r²SCAN+D4 gives AgAuCl4 (No. 15) a total magnetic moment per atom of 0.00 Bohr magnetons per atom. r²SCAN predicts that WCoP2 (No. 194) has a total magnetic moment per atom of 0.00 Bohr magnetons per atom. HSE06 predicts that chalcopyrite ZnSnSb2 has a total magnetic moment per atom of 0.00 Bohr magnetons per atom. r²SCAN gives BaAgO2 (P4/mmm) a total magnetic moment per atom of 0.00 Bohr magnetons per atom. r²SCAN+rVV10 gives HI (P42/n) a total magnetic moment per atom of 0.00 Bohr magnetons per atom. r²SCAN gives Cd2Ta2O6Se (No. 227) a total magnetic moment per atom of 0.00 Bohr magnetons per atom. r²SCAN+rVV10 gives Sc2HfSe4 (No. 11) a total magnetic moment per atom of 0.00 Bohr magnetons per atom. r²SCAN predicts that CsIn3O5 (No. 10) has a total magnetic moment per atom of 0.00 Bohr magnetons per atom. r²SCAN gives NaAuTe (No. 51) a total magnetic moment per atom of 0.00 Bohr magnetons per atom. r²SCAN predicts that PaNiSn (No. 62) has a total magnetic moment per atom of 0.00 Bohr magnetons per atom. r²SCAN predicts that TiSiO4 (No. 65) has a total magnetic moment per atom of 0.00 Bohr magnetons per atom. r²SCAN gives VO (No. 194) a total magnetic moment per atom of 0.00 Bohr magnetons per atom.